Calculated properties

According to r²SCAN, Ag5OF5 in #12 has an elastic stiffness constant C11 of 92.7 GPa, an elastic stiffness constant C12 of 55.2 GPa, an elastic stiffness constant C13 of 64.4 GPa, an elastic stiffness constant C22 of 70.5 GPa, an elastic stiffness constant C23 of 55.8 GPa and an elastic stiffness constant C33 of 90.3 GPa.

At the r²SCAN level, Al2Ca5Si2N8 in #60 shows a ΔE_hull of 0.0 meV/atom, an E_coh of 5.26 eV/atom and a crystal density of 3.21 g/cm³.

According to r²SCAN+U shifted to the HSE06 gap, bloedite-type Na2Fe(SO4)2·4H2O has a 589 nm refractive index along an indicatrix axis inclined at 40° to a of 1.55, an index of refraction at 589 nm for light polarized 49° from the c-axis of 1.56 and a refractive index nb at 589 nm of 1.56. In the lab, it shows a refractive index of 1.513 (at 589 nm, middle principal value).

According to r²SCAN, Al5La4Ca in #123 has a L* (CIELAB colour) of 82, a CIELAB a* (+ red, − green) of 0.00, a CIELAB yellow-blue coordinate b* of -5 and a chroma C* of 5.

According to r²SCAN with spin–orbit coupling, C12H18Br4 in Cc has a valence-band spin splitting of 10 meV, a valence-band spin-splitting coefficient α of 0.08 eV Å and a spin splitting of the conduction band of 6 meV.

According to r²SCAN, GaIn4Ag15 in #123 has a volume-normalised absorption cross-section of a small spherical particle in water over 400–700 nm of 22 μm²/μm³ and a volume-normalised absorption cross-section of a small spherical particle in water over 700–1350 nm of 1.6 μm²/μm³.

At the r²SCAN+U level, CrF4 in I41md shows a NN Cr–F separation of 1.71 Å.

At the r²SCAN level, Pb8Te in #139 shows a mean Pb Bader volume of 30.6 Å3 and a mean Te Bader volume of 36.0 Å3.

At the HSE06 level, Ga2BaSe4 in #66 shows a computed min. direct gap of 2.92 eV, a computed SOC-corrected band gap of 2.66 eV and a computed SOC-corrected minimum direct gap of 2.90 eV.

At the r²SCAN level, ZnCaSbF in #129 shows a mean Ca Bader volume of 13.4 Å3, a mean Zn Bader volume of 15.6 Å3, a mean Sb Bader volume of 36.6 Å3 and a mean F Bader volume of 14.1 Å3.

According to r²SCAN, GaIr2Li6 in #166 has a ħω_p (intraband, unscreened) of 5.57 eV, a minimum Drude plasma frequency over polarization directions of 3.10 eV, a ħω of the lowest plasmon of 11.51 eV, a negative of the ratio of the real to the imaginary part of the permittivity at 633 nm of 0.33, a solar absorptivity of the opaque material of 40 % and a visible light transmittance of a 10 nm film of 28 %.

At the r²SCAN+U level, Ni3Ag2F8 in #12 shows a Vzz(Ag) of -4.08 ×10²¹ V/m² and a ηQ(Ag) of 0.36.